PtAl2 (platinum dialuminide) (Fm-3m), substitutional Pt on the Al sublattice paired with a single Al vacancy
functional: GGA-PBEsol
remark: the same calculation in r2SCAN missed its lab check on diffusion in compounds; its lowest form is 2 × Al vacancy plus Pt interstitial
effective E_f of the defect in stoichiometric material at 300 °C: 4.11 eV

OsSi (osmium monosilicide) (Pm-3m), paired Os and Si vacancies
functional: RPBE
remark: the same calculation in r2SCAN missed its lab check on diffusion in compounds
effective E_f of the defect in stoichiometric material at 300 °C: 2.03 eV

NiSi2 (nickel disilicide) (Fm-3m), native silicon interstitial (Si_i)
functional: GGA-PBEsol
remark: not checked against measurements; its lowest form is Si on Ni's site plus Ni interstitial; which defect holds an off-stoichiometry is unsure
effective E_f of the defect in stoichiometric material at 300 °C: 3.50 eV
binding energy Eb for Si on Ni's site and Ni interstitial (positive = bound): -0.18 eV

Ni adatom on the Al-terminated NiAl(111) surface (CsCl structure), unreconstructed surface, lowest-energy termination
functional: GGA-PBEsol
remark: not checked against measurements; this ideal face wouldn't be stable in equilibrium
effective formation energy E_f,eff at T = 300 °C, referenced to the stoichiometric bulk: -0.06 eV

the Ni vacancy on Ni/Si-terminated δ-Ni2Si(001), ideal cut, lowest-energy termination
functional: GGA-PBEsol
remark: not checked against measurements; a lower form of the defect may exist; this ideal face wouldn't be stable in equilibrium
effective formation energy E_f,eff at T = 300 °C, referenced to the stoichiometric bulk: 0.45 eV

the Al adatom on Al-terminated L12 Al3Sc(210), ideal cut, lowest-energy termination
functional: GGA-PBEsol
remark: not checked against measurements; this ideal face wouldn't be stable in equilibrium
effective formation energy E_f,eff at T = 300 °C, referenced to the stoichiometric bulk: -0.26 eV

the Al vacancy on Al-terminated D022 Al3Nb(103), ideal cut, lowest-energy termination
functional: RPBE
remark: not checked against measurements; uses lower magnetic states in which it wasn't relaxed; this ideal face wouldn't be stable in equilibrium
effective formation energy E_f,eff at T = 300 °C, referenced to the stoichiometric bulk: 0.13 eV

Zr vacancy on Al-terminated L12 Al3Zr(110), unreconstructed surface, lowest-energy termination
functional: r²SCAN
remark: not checked against measurements
effective formation energy E_f,eff at T = 300 °C, referenced to the stoichiometric bulk: 1.38 eV

Ru adatom on the Al-terminated RuAl(111) surface (CsCl structure), unreconstructed surface, lowest-energy termination
functional: GGA-PBEsol
remark: not checked against measurements; this ideal face wouldn't be stable in equilibrium; uses lower magnetic states in which it wasn't relaxed
effective formation energy E_f,eff at T = 300 °C, referenced to the stoichiometric bulk: 0.33 eV

the Y adatom on Si/Y-terminated CrB-type YSi(001), ideal cut
functional: GGA-PBEsol
remark: not checked against measurements; this ideal face wouldn't be stable in equilibrium
effective formation energy E_f,eff at T = 300 °C, referenced to the stoichiometric bulk: 1.54 eV

Si vacancy on Si-terminated A15 Mo3Si(110), unreconstructed surface, lowest-energy termination
functional: GGA-PBEsol
remark: not checked against measurements
effective formation energy E_f,eff at T = 300 °C, referenced to the stoichiometric bulk: 1.70 eV

Al adatom on the Al-terminated C15 Al2Sc(111) surface, unreconstructed surface, lowest-energy termination
functional: RPBE
remark: not checked against measurements
effective formation energy E_f,eff at T = 300 °C, referenced to the stoichiometric bulk: 0.80 eV

V_Zr at the Al/Zr-terminated L1_2 Zr3Al(100) surface, surface atoms repositioned to the most stable arrangement identified in the cell of the ideal termination
functional: r²SCAN
remark: not checked against measurements; uses lower magnetic states in which it wasn't relaxed
effective formation energy E_f,eff at T = 300 °C, referenced to the stoichiometric bulk: 1.47 eV

VSi2 (P6222), Si vacancy
functional: RPBE
remark: the same calculation in r2SCAN missed its lab check on diffusion in compounds
effective E_f of the defect in stoichiometric material at 300 °C: 1.92 eV

the Cu adatom on Al-terminated D513 Cu2Al3(0001), top atoms shifted to the lowest form found in the cut's own cell
functional: RPBE
remark: not checked against measurements; this form of the face wouldn't be stable in equilibrium
effective formation energy E_f,eff at T = 300 °C, referenced to the stoichiometric bulk: -0.13 eV

the Ca adatom on Ca-terminated I4/mmm Al4Ca(001), ideal cut, lowest-energy termination
functional: GGA-PBEsol
remark: not checked against measurements; this ideal face wouldn't be stable in equilibrium
effective formation energy E_f,eff at T = 300 °C, referenced to the stoichiometric bulk: 2.74 eV

Si adatom on the Si-terminated (021) surface of C49 HfSi2, ideal bulk-truncated surface
functional: GGA-PBEsol
remark: not checked against measurements; another, rearranged cut of this plane is lower; this ideal face wouldn't be stable in equilibrium
effective formation energy E_f,eff at T = 300 °C, referenced to the stoichiometric bulk: -0.29 eV

LuSi (lutetium monosilicide) (Cmcm), native lutetium interstitial (Lu_i)
functional: r²SCAN
remark: not checked against measurements; its lowest form is Lu on Si's site plus Si interstitial
effective E_f of the defect in stoichiometric material at 300 °C: 6.66 eV

adsorbed Ni atom on Ni/Si-terminated NiSi(010) (MnP structure), ideal bulk-truncated surface
functional: r²SCAN
remark: not checked against measurements; its lowest form is Si vacancy plus Si on Ni's site plus 2 × Ni adatom; this ideal face wouldn't be stable in equilibrium
effective formation energy E_f,eff at T = 300 °C, referenced to the stoichiometric bulk: 0.13 eV

Ru2Al3 (I4/mmm), interstitial Ru
functional: GGA-PBEsol
remark: not checked against measurements; uses lower magnetic states in which it wasn't relaxed
effective E_f of the defect in stoichiometric material at 300 °C: 6.12 eV

AlHf (Cmcm), native hafnium interstitial (Hf_i)
functional: RPBE
remark: not checked against measurements; its lowest form is Hf on Al's site plus Al interstitial
effective E_f of the defect in stoichiometric material at 300 °C: 3.71 eV
binding energy Eb for Hf on Al's site and Al interstitial (positive = bound): 0.53 eV

Hf2Si (I4/mcm), Hf on Si's site paired with one Si vacancy
functional: RPBE
remark: the same calculation in r2SCAN missed its lab check on diffusion in compounds
effective E_f of the defect in stoichiometric material at 300 °C: 5.31 eV

Rh adatom on the Al-terminated RhAl(111) surface (CsCl structure), unreconstructed surface, lowest-energy termination
functional: RPBE
remark: not checked against measurements; this ideal face wouldn't be stable in equilibrium
effective formation energy E_f,eff at T = 300 °C, referenced to the stoichiometric bulk: 0.13 eV

ZrSi2 (zirconium disilicide) (Cmcm), paired Zr and Si vacancies
functional: r²SCAN
remark: this method missed its lab check on diffusion in compounds
effective E_f of the defect in stoichiometric material at 300 °C: 2.42 eV

Al atom adsorbed on La-terminated C15-Al2La(100), unreconstructed surface, lowest-energy termination
functional: RPBE
remark: not checked against measurements; uses lower magnetic states in which it wasn't relaxed; this ideal face wouldn't be stable in equilibrium
effective formation energy E_f,eff at T = 300 °C, referenced to the stoichiometric bulk: 0.05 eV

Al vacancy on Al-terminated L10 TiAl(001), unreconstructed surface, lowest-energy termination
functional: RPBE
remark: not checked against measurements
effective formation energy E_f,eff at T = 300 °C, referenced to the stoichiometric bulk: 0.72 eV

Si adatom on the Si-terminated (10-10) surface of C40 TaSi2, surface atoms repositioned to the most stable arrangement identified in the cell of the ideal termination
functional: r²SCAN
remark: not checked against measurements; its lowest form is Si vacancy plus 2 × Si adatom; this form of the face wouldn't be stable in equilibrium
effective formation energy E_f,eff at T = 300 °C, referenced to the stoichiometric bulk: -0.27 eV

the Al adatom on Al-terminated D022 Al3Hf(112), top atoms shifted to the lowest form found in the cut's own cell
functional: RPBE
remark: not checked against measurements; uses lower magnetic states in which it wasn't relaxed
effective formation energy E_f,eff at T = 300 °C, referenced to the stoichiometric bulk: 0.45 eV

AlPd (P2_13), substitutional Pd on the Al sublattice paired with a single Al vacancy
functional: RPBE
remark: the same calculation in r2SCAN missed its lab check on diffusion in compounds
effective E_f of the defect in stoichiometric material at 300 °C: 2.78 eV

the Al adatom on Al-terminated CsCl-type OsAl(111), ideal cut, lowest-energy termination
functional: GGA-PBEsol
remark: not checked against measurements; this ideal face wouldn't be stable in equilibrium
effective formation energy E_f,eff at T = 300 °C, referenced to the stoichiometric bulk: -0.91 eV

gold adatom on the aluminum/gold-terminated (10-1) face of AuAl (P21/m), ideally truncated crystal, lowest-energy surface termination, cell angle beta of 92 degrees
functional: GGA-PBEsol
remark: not checked against measurements; may depend on the cell's size; this ideal face wouldn't be stable in equilibrium
effective formation energy E_f,eff at T = 300 °C, referenced to the stoichiometric bulk: 0.08 eV

silicon monovacancy on the mixed ruthenium–silicon termination of CsCl-type RuSi(211), ideal bulk-truncated surface
functional: r²SCAN
remark: not checked against measurements; this ideal face wouldn't be stable in equilibrium
effective formation energy E_f,eff at T = 300 °C, referenced to the stoichiometric bulk: 2.06 eV